First-principles data

the Ir vacancy on fcc Ir(210), in a larger cell of 180 sites, ideal cut / DFT-PBEsol (remark: the same calculation in r2SCAN missed its lab check on pure metals' adatoms; this ideal face wouldn't be stable in equilibrium) / hopping barrier along [001] 1.58 eV / energy barrier to migration at right angles to [001] 1.58 eV
YSi in Cmcm, Si on Y's site paired with one Y vacancy / RPBE (remark: the same calculation in r2SCAN missed its lab check on diffusion in compounds; a lower path may exist) / migration energy along a 1.50 eV / Q_a (E_f + E_m), stoichiometric crystal at 300 °C 5.66 eV / E_m (∥ a) from the lowest metastable minimum on the path 1.38 eV / activation energy for migration along [010] 1.59 eV / Q_b (formation plus migration), stoichiometric composition at 300 °C 5.76 eV / migration barrier along the b axis relative to the lowest metastable state on the path 1.47 eV
3C-SiC in F-43m, He migration by the interstitial mechanism, path: the lowest for long-range travel, charge 0 / DFT (r2SCAN) (remark: not checked against measurements) / migration barrier 1.56 eV / activation volume for migration (positive when the barrier increases with pressure) 1.8 Å³ / dE_m/dε for in-plane biaxial strain, (001) plane (ε > 0 in tension) -35 meV/% / min. dE_m/dε over orientations (uniaxial stress ∥ [110], tensile ε > 0) -60 meV/% / largest (most positive) strain coefficient of the migration energy among orientations, under uniaxial tension along [110] 23 meV/%
tantalum metal in P42/mnm, interstitial silicon (Si_i) diffusion / PBEsol on r2SCAN geometries (remark: not checked against measurements; activation energies built on it missed their lab check) / activation energy for migration in three dimensions 1.23 eV
scandium trialuminide in Pm-3m, V_Al-V_Sc divacancy / DFT-PBEsol (remark: the same calculation in r2SCAN missed its lab check on diffusion in compounds; a lower path may exist) / migration barrier 1.83 eV / sum of defect formation energy and migration barrier, stoichiometric crystal at 300 °C 4.41 eV
hafnium in P63/mmc, interstitial ruthenium (Ru_i) diffusion / optB86b-vdW on r2SCAN geometries (remark: not checked against measurements; a lower path may be missing; activation energies built on it missed their lab check) / activation energy for migration in the [001] direction 0.27 eV / activation energy for migration in three dimensions 0.27 eV
metallic rhodium in Fm-3m, aluminum diffusion via vacancies, occupying the Rh lattice site, associated with a missing Rh atom / DFT (r2SCAN) (remark: not checked against measurements) / activation energy for migration in three dimensions 1.63 eV / highest saddle-point energy for solute jumps, relative to the most stable solute–vacancy pair 0.75 eV / binding energy of the solute–vacancy pair (positive values mean binding) -0.01 eV
dimolybdenum carbide in Pbcn, nickel diffusion via vacancies, substituting for Mo, with an Mo vacancy partner, cell setting a < c < b / HSE06 on r2SCAN geometries (remark: not checked against measurements; a lower path may be missing; a hybrid on so coarse a k-mesh is unreliable in a metal; activation energies built on it missed their lab check) / activation energy for migration in the [001] direction 3.14 eV
Ru2Si in Pnma, V_Ru-V_Si divacancy / DFT-PBEsol (remark: the same calculation in r2SCAN missed its lab check on diffusion in compounds; its lowest form is 2 × Ru vacancy plus Ru on Si's site; a lower path may exist) / migration energy along a 2.09 eV / Q_a (E_f + E_m), stoichiometric crystal at 300 °C 5.82 eV / E_m (∥ a) from the lowest metastable minimum on the path 1.63 eV / saddle-point energy relative to the unreconstructed defect, along a 1.48 eV / activation energy for migration along [010] 2.01 eV / Q_b (formation plus migration), stoichiometric composition at 300 °C 5.73 eV
cubic BAs in F-43m, H migration by the interstitial mechanism, path: the lowest for long-range travel, charge +1 / DFT (r2SCAN) (remark: not checked against measurements) / migration barrier 0.76 eV / activation volume for migration (positive when the barrier increases with pressure) -3.6 Å³ / rate of change of the diffusion barrier with equibiaxial tensile strain in the (001) plane, lowest value over orientations 46 meV/% / maximum ∂E_m/∂ε_biax over orientations, (001) plane, tensile strain positive 57 meV/% / min. dE_m/dε over orientations (uniaxial stress ∥ [110], tensile ε > 0) 11 meV/% / largest (most positive) strain coefficient of the migration energy among orientations, under uniaxial tension along [110] 44 meV/%
tantalum adatom on the Si termination of CuAl2-type Ta2Si(211), surface atoms repositioned to the most stable arrangement identified in the cell of the ideal termination / RPBE (remark: the same calculation in r2SCAN missed its lab check on pure metals' adatoms; this form of the face wouldn't be stable in equilibrium) / hopping barrier along [-111] 1.31 eV / activation energy Q for [-111] diffusion, formation plus migration, at exact stoichiometry and 300 °C 2.06 eV / diffusion barrier along [-111] measured from the lowest-energy metastable state on the pathway 1.11 eV
AlSc in Pm-3m, aluminum interstitial / DFT-PBEsol (remark: the same calculation in r2SCAN missed its lab check on diffusion in compounds) / migration barrier 0.95 eV / sum of defect formation energy and migration barrier, stoichiometric crystal at 300 °C 4.17 eV / migration barrier relative to the lowest metastable state along the path 0.95 eV
diffusion of the O vacancy along the Σ5 (210)[001] symmetric tilt grain boundary in rock-salt MgO, net charge +2 e / hybrid DFT (HSE06) (remark: not checked against measurements; no finite-size charge correction) / migration barrier E_m, [001] direction 1.34 eV / migration barrier E_m, [1-20] direction 1.59 eV / excess migration barrier over bulk for the easiest direction -0.83 eV
nickel monoaluminide in Pm-3m, indium diffusion via vacancies, occupying the Al lattice site, associated with a missing Al atom / DFT (r2SCAN) (remark: not checked against measurements; an upper bound; activation energies built on it missed their lab check) / activation energy for migration in three dimensions 2.29 eV / highest saddle-point energy for solute jumps, relative to the most stable solute–vacancy pair 1.74 eV
BN in F-43m, As migration by the vacancy mechanism, path: the lowest for long-range travel, on N's site, paired with a vacancy of N, charge +1 / DFT (r2SCAN) (remark: not checked against measurements) / migration barrier 7.20 eV / activation volume for migration (positive when the barrier increases with pressure) 3.9 Å³ / rate of change of the diffusion barrier with equibiaxial tensile strain in the (001) plane, lowest value over orientations -391 meV/% / maximum ∂E_m/∂ε_biax over orientations, (001) plane, tensile strain positive 237 meV/% / min. dE_m/dε over orientations (uniaxial stress ∥ [110], tensile ε > 0) -255 meV/% / largest (most positive) strain coefficient of the migration energy among orientations, under uniaxial tension along [110] 148 meV/%
molybdenum mononitride in Pnma, interstitial copper (Cu_i) diffusion, cell edges ordered b < c < a / HSE06 on r2SCAN geometries (remark: not checked against measurements; the perfect host can distort, which makes this less sure; a hybrid on so coarse a k-mesh is unreliable in a metal) / activation energy for migration in the [010] direction 2.11 eV
Rh self-interstitial diffusion along the Σ3 (112)[1-10] symmetric tilt GB in CsCl-type RhAl / DFT-PBEsol (remark: not checked against measurements) / migration barrier E_m, [1-10] direction 0.68 eV / migration barrier E_m, [11-1] direction 1.27 eV / excess migration barrier over bulk for the easiest direction 0.14 eV / migration barrier in the easiest direction minus the bulk's, plus the segregation energy -2.39 eV
alpha-aluminium oxide in R-3c, interstitial silver (Ag_i) diffusion, path: the lowest for long-range travel, charge +2 / DFT-PBEsol (remark: not checked against measurements) / migration barrier 1.95 eV
nickel monosilicide in Pnma, yttrium diffusion via vacancies, Ni-substitutional, in a pair with V_Ni, axes chosen so that c > a > b / DFT (r2SCAN) (remark: not checked against measurements; activation energies built on it missed their lab check) / activation energy for migration in the [010] direction 2.31 eV / upper bound on the migration barrier within the (001) plane 2.97 eV / E_m (3D), upper bound 3.31 eV / highest saddle-point energy for solute jumps, relative to the most stable solute–vacancy pair 2.31 eV
the Li vacancy on Li-terminated L12 Al3Li(100), top atoms shifted to the lowest form found in the cut's own cell / RPBE (remark: the same calculation in r2SCAN missed its lab check on pure metals' adatoms; its lowest form is Al vacancy plus Al on Li's site; this form of the face wouldn't be stable in equilibrium) / migration barrier 0.51 eV / activation energy Q for diffusion, formation plus migration, at exact stoichiometry and 300 °C 0.72 eV / saddle-point energy relative to the unreconstructed defect 0.11 eV
titanium disilicide in Fddd, interstitial ruthenium (Ru_i) diffusion, axes labelled in order of increasing length, a to c / RPBE on r2SCAN geometries (remark: not checked against measurements) / activation energy for migration in the [110] direction 0.41 eV / activation energy for migration in three dimensions 0.48 eV / solution energy at the highest saddle point, relative to bulk Ru 2.64 eV
aluminum vacancy on the (210) face of fcc aluminum, unreconstructed surface, larger 180-site supercell / DFT-PBEsol (remark: the same calculation in r2SCAN missed its lab check on pure metals' adatoms; this ideal face wouldn't be stable in equilibrium) / hopping barrier along [001] 0.59 eV / energy barrier to migration at right angles to [001] 0.59 eV
AlPd in P213, substitutional Pd on the Al sublattice paired with a single Al vacancy / RPBE (remark: the same calculation in r2SCAN missed its lab check on diffusion in compounds) / migration barrier 1.04 eV / sum of defect formation energy and migration barrier, stoichiometric crystal at 300 °C 3.83 eV
tungsten in Im-3m, cobalt diffusion via vacancies, occupying the W lattice site, associated with a missing W atom / PBEsol on r2SCAN geometries (remark: not checked against measurements) / activation energy for migration in three dimensions 1.64 eV / highest saddle-point energy for solute jumps, relative to the most stable solute–vacancy pair 0.64 eV / binding energy of the solute–vacancy pair (positive values mean binding) 0.21 eV
bixbyite indium sesquioxide in Ia-3, interstitial nitrogen (N_i) diffusion, path: the lowest for long-range travel, charge +3 / hybrid DFT (HSE06) (remark: not checked against measurements) / migration barrier 0.99 eV
Rh2Si in Pnma, rhodium interstitial / RPBE (remark: the same calculation in r2SCAN missed its lab check on diffusion in compounds) / migration energy along a 0.53 eV / Q_a (E_f + E_m), stoichiometric crystal at 300 °C 4.34 eV / activation energy for migration along [010] 0.30 eV / Q_b (formation plus migration), stoichiometric composition at 300 °C 4.11 eV / migration barrier along c 0.52 eV / activation energy for diffusion along c (formation + migration), stoichiometric crystal at 300 °C 4.33 eV
palladium monosilicide in Pnma, substitutional Si on the Pd sublattice paired with a single Pd vacancy / DFT (r2SCAN) (remark: this method missed its lab check on diffusion in compounds; a lower path may exist) / migration energy along a 2.19 eV / Q_a (E_f + E_m), stoichiometric crystal at 300 °C 4.25 eV / activation energy for migration along [010] 1.28 eV / Q_b (formation plus migration), stoichiometric composition at 300 °C 3.34 eV / migration barrier along c 2.19 eV / activation energy for diffusion along c (formation + migration), stoichiometric crystal at 300 °C 4.25 eV
Cu2O in Pn-3m, Sn migration by the interstitial mechanism, path: the lowest for long-range travel, charge +2 / DFT-PBEsol (remark: not checked against measurements) / migration barrier 0.33 eV
CoSi2 in Fm-3m, Co vacancy / DFT (r2SCAN) (remark: this method missed its lab check on diffusion in compounds) / migration barrier 2.61 eV / sum of defect formation energy and migration barrier, stoichiometric crystal at 300 °C 3.43 eV
silicon, interstitial germanium (Ge_i) diffusion, path: the lowest for long-range travel, charge 0 / DFT-PBEsol / migration barrier 0.48 eV
ZrN in Fm-3m, Ag migration by the interstitial mechanism / HSE06 on r2SCAN geometries (remark: not checked against measurements; a hybrid on so coarse a k-mesh is unreliable in a metal) / activation energy for migration in three dimensions 1.56 eV
zinc-blende InP in F-43m, O migration by the interstitial mechanism, path: the lowest for long-range travel, charge 0 / DFT-PBEsol / migration barrier 1.92 eV